crystal, symmetry, system, theory, remark, result
triclinic Pb4Fe3ScO4(BO3)4, P-1, -, r2SCAN+U+rVV10, -, volume 12.7 Å³/atom
monoclinic Cr2Si, C2/m, -, DFT-r2SCAN, -, volume 11.9 Å³/atom
CaYNiFeO6, Pc, -, r2SCAN+U, -, bulk modulus 173 GPa
MgNi2Bi, P-3, -, r2SCAN+rVV10, the magnetic order is undecided, largest atomic moment 0.81 μB; magnetisation 0.13 T; size of the spin polarisation at Fermi level 39 %; lead of parallel spins over the best other order 0.0 meV per magnetic atom
LaTh3Cr8Si8, P4/mmm, (001) surface, DFT-PBEsol, -, surface energy 1.93 J/m2
orthorhombic Ge5C2F2, Cmcm, -, r2SCAN+rVV10, -, formation energy -0.44 eV/atom
orthorhombic Ti2GeO5, Pbca, -, r2SCAN+U, -, net magnetic moment 0.00 μB/atom
triclinic Ga2C, P-1, -, DFT-r2SCAN, -, volume 16.0 Å³/atom